Calculated properties

Q: What does r²SCAN+rVV10 with HSE06 band edges give for the tetragonal ZrO₂(100)/sillenite Bi₁₂SiO₂₀(110) interface?
A: The valence offset (film less substrate) is -0.824 eV and the conduction offset (film less substrate) is 1.50 eV.

Q: What does r²SCAN+rVV10 with HSE06 band edges give for R-3c CaCO3(10-11) on P63mc ZnO(11-20)?
A: The valence offset (film less substrate) is -0.836 eV and the conduction offset (film less substrate) is 3.77 eV.

Q: What does r²SCAN+rVV10 with HSE06 band edges give for the trigonal SnS₂(0001)/rhombohedral La₄Ti₃O₁₂(0001) interface?
A: The valence offset (film less substrate) is -1.02 eV and the conduction offset (film less substrate) is -3.24 eV.

Task: estimate the r²SCAN+rVV10 with HSE06 band edges result for the perovskite CaSnO₃(100)/perovskite YScO₃(001) interface, lattice match 4.
Answer: valence offset (film less substrate) -1.12 eV and conduction offset (film less substrate) -3.21 eV

Task: estimate the r²SCAN+rVV10 with HSE06 band edges result for the orthorhombic Ag₂SO₄(011)/tetragonal LaOF(100) interface.
Answer: valence offset (film less substrate) 0.749 eV and conduction offset (film less substrate) -2.48 eV

Task: estimate the r²SCAN+rVV10 with HSE06 band edges result for the cubic BaF₂(111)/cubic Tl₂PtCl₆(111) interface.
Answer: valence offset (film less substrate) -1.65 eV and conduction offset (film less substrate) 4.63 eV

Q: What does r²SCAN+rVV10 with HSE06 band edges give for F-43m GaSb(110) on P-3m1 CaMg2N2(0001)?
A: The valence offset (film less substrate) is 0.287 eV and the conduction offset (film less substrate) is -2.41 eV.

Q: What does r²SCAN+rVV10 with HSE06 band edges give for the orthorhombic BiF₃(101)/rhombohedral KLuS₂(0001) interface?
A: The valence offset (film less substrate) is -2.38 eV.